TaVS5 (Pm) / PBEsol / mass per unit volume 4.652 g/cm³ / average nearest-neighbor distance 2.283 Å / a-axis lattice constant 4.593 Å / lattice parameter b 4.152 Å / c lattice constant 7.343 Å / β angle of the conventional unit cell 91.54 deg
CsLiBi2O6 (R3) / PBEsol / mass per unit volume 7.309 g/cm³ / average nearest-neighbor distance 2.175 Å / a-axis lattice constant 5.872 Å / c lattice constant 14.93 Å / average nearest-neighbor distance at the 3-coordinate Cs site 2.809 Å